First-principles data

Within r2SCAN+rVV10, La<sub>6</sub>GeSe<sub>2</sub>S<sub>3</sub> [#12] is found to have a band centre from the Fermi level (filled shells, Ge 4p) of -1.48 eV, an electrons per atom (filled shells, Se 4p) of 4.5, a band centre from the Fermi level (filled shells, Se 4p) of -4.25 eV, an electrons per atom (filled shells, S 3p) of 4.5 and a band centre from the Fermi level (filled shells, S 3p) of -4.57 eV.
Within r²SCAN, SiO2 [Pm-3m] is found to have a mean Bader charge (Si) of 3.37 e and a mean Bader charge (O) of -1.68 e.
EuMn<sub>4</sub>Al<sub>8</sub> [#139] was studied in r²SCAN, where its mean Bader basin volume (Eu) equals 18.6 Å³, its mean Bader basin volume (Mn) equals 17.4 Å³ and its mean Bader basin volume (Al) equals 14.9 Å³.
C<sub>13</sub>H<sub>14</sub>O<sub>5</sub> [#4] was studied in HSE06, where its calculated band gap equals 5.28 eV.
Au3TaSe4 [P-43m] was studied in r2SCAN+rVV10, where its bulk over shear modulus equals 2.13, its longitudinal sound speed equals 2.61 km/s, its transverse sound speed equals 1.40 km/s, its mean sound speed equals 1.57 km/s, its Debye temperature equals 155 K and its minimum lattice thermal conductivity equals 0.33 W/(m K).
Ca2PbI6 [R-3m] was studied in r2SCAN+rVV10, where its distance to the next valence band equals 0.29 eV.
Within r2SCAN+rVV10, Cu<sub>3</sub>ScTe<sub>4</sub> [#215] is found to have a unscreened plasma energy of free electrons of 3.60 eV, a lowest plasmon of 15.55 eV, a sunlight absorbed by an opaque piece of 61 %, a daylight through a 10 nm film of 80 % and a mean interband ε2 from 800 to 2500 nm of 9.6.
Within r2SCAN+rVV10 shifted to the HSE06 gap, K<sub>2</sub>TlLaBr<sub>6</sub> [#146] is found to have a refractive index at 589 nm (across c) of 1.80 and a refractive index at 589 nm (along c) of 1.78.
Within r²SCAN, Fr<sub>2</sub>ZnGe [#63] is found to have a field gradient Vzz (Ge) of -1.74 ×10²¹ V/m², a field gradient's asymmetry (Ge) of 0.30, a quadrupole coupling size (Ge) of 8.23 MHz and a highest NQR line (Ge) of 1.36 MHz.
V<sub>2</sub>MoTe<sub>6</sub> [#12] was studied in r2SCAN+rVV10, where its states at the Fermi level equals 0.18 per eV per atom.
CoCrN<sub>2</sub> [#122] was studied in r²SCAN, where its nearest neighbours (Cr–N) equals 1.84 Å and its nearest neighbours (Co–N) equals 1.94 Å.
TbAuAl [#62] was studied in r²SCAN, where its elastic constant (C11) equals 167 GPa, its elastic constant (C12) equals 60.1 GPa, its elastic constant (C13) equals 67.8 GPa, its elastic constant (C22) equals 173 GPa, its elastic constant (C23) equals 84.3 GPa and its elastic constant (C33) equals 154 GPa.
C<sub>6</sub>H<sub>9</sub>KO<sub>8</sub> [#4] was studied in r2SCAN with spin–orbit coupling, where its valence spin splitting equals 1 meV and its conduction spin splitting equals 0.00 meV.
Within r2SCAN+rVV10 shifted to the HSE06 gap, CsTaI<sub>6</sub> [#15] is found to have a calculated onset above band gap of 0.08 eV, an onset of direct absorption at 10 per μm of 1.89 eV, a direct absorption at 589 nm of 24 per μm and an efficiency of an ideal solar cell 0.5 μm thick by direct absorption of 27.6 %.
Within r2SCAN+rVV10, Ba<sub>3</sub>Al<sub>2</sub>P<sub>4</sub> [#62] is found to have an elastic constant (C11) of 81.8 GPa, an elastic constant (C12) of 25.7 GPa, an elastic constant (C13) of 32.0 GPa, an elastic constant (C22) of 82.7 GPa, an elastic constant (C23) of 27.9 GPa and an elastic constant (C33) of 91.8 GPa.
Within r²SCAN, Zr<sub>2</sub>NiSi<sub>3</sub> [#69] is found to have a volume of 15.8 Å³/atom.
tavorite lithium cobalt fluorosulfate was studied in r2SCAN+U shifted to the HSE06 gap, where its onset of direct absorption at 1 per μm equals 5.69 eV, its calculated onset above band gap equals 0.74 eV, its onset of direct absorption at 10 per μm equals 7.20 eV, its direct absorption at 589 nm equals 0.00 per μm and its efficiency of an ideal solar cell 0.5 μm thick by direct absorption equals 0.0 %.
Within r2SCAN+rVV10, Rb2Se3 [Cmc21] is found to have a bulk over shear modulus of 1.75, a longitudinal sound speed of 2.75 km/s, a transverse sound speed of 1.56 km/s, a mean sound speed of 1.74 km/s, a Debye temperature of 161 K and a minimum lattice thermal conductivity of 0.32 W/(m K).
Within r2SCAN with spin–orbit coupling, Ba₃CeSe₇ [Imm2, No. 44] is found to have a valence spin splitting of 67 meV and a conduction spin splitting of 82 meV.
HfTa<sub>3</sub>C<sub>4</sub> [#221] was studied in r²SCAN, where its states at the Fermi level equals 0.27 per eV per atom.
TbDyCu<sub>2</sub>O<sub>2</sub>Se<sub>2</sub> [#99] was studied in r²SCAN, where its hole mass (in the ab plane) equals 0.62 m_e and its hole mass (along c) equals 2.9 m_e.
BaFe(AsO<sub>4</sub>)<sub>2</sub> [#5] was studied in r2SCAN+U shifted to the HSE06 gap, where its refractive index at 589 nm (at 16° from a) equals 1.92, its refractive index at 589 nm (along b) equals 1.95 and its refractive index at 589 nm (at 38° from c) equals 2.77.
Within r2SCAN+rVV10, C<sub>12</sub>H<sub>23</sub>PSe [#2] is found to have an electron density of states mass of 4.0 m_e, an effective density of conduction states at 300 K of 2e+20 per cm³, a distance to the next conduction band of 0.02 eV, a hole mass of 6.5 m_e, a hole density of states mass of 7.8 m_e and an effective density of valence states at 300 K of 5.4e+20 per cm³.
Within r²SCAN, TiFePt3 [C2/c] is found to have a volume of 14.8 Å³/atom.